An In atom (bonded to 6 O at 2.12 to 2.41 Å) in amorphous In-Zn oxide (In:Zn = 2:1) (defect-free, quenched sample 8) was studied in LAK on r2SCAN geometries (remark: such values missed their lab check, which had only other elements; a learned potential made the glass; the sign means little, as η is near 1), where its quadrupole coupling constant C_Q of ¹¹⁵In equals -137 MHz.
Within DFT-r2SCAN, an In atom (bonded to 6 O; 2.78 Å from the defect) at interstitial H (charge +1; as a hydroxyl; nearest metals In at 2.6 Å, In at 2.8 Å, In at 2.8 Å, Ga at 3.3 Å and In at 3.6 Å) in a-In-Ga-O (cation ratio In:Ga = 2:1) (remark: such values missed their lab check, which had only other elements; a learned potential made the glass; the sign means little, as η is near 1) is found to have a quadrupole coupling constant C_Q of ¹¹⁵In of -238 MHz and a quadrupole asymmetry parameter η of 0.94.